r2SCAN+rVV10 predicts that KBeAlAs2 (No. 119) (temperature: 300) has a c-axis lattice thermal conductivity at 300 K from the Boltzmann transport equation with r2SCAN of 1.45 W/(m K).
r2SCAN gives ZnGa3ON3 (No. 160) (temperature: 300, grain: 20) a c-axis lattice thermal conductivity at 300 K from the Boltzmann transport equation with r2SCAN of 46.43 W/(m K).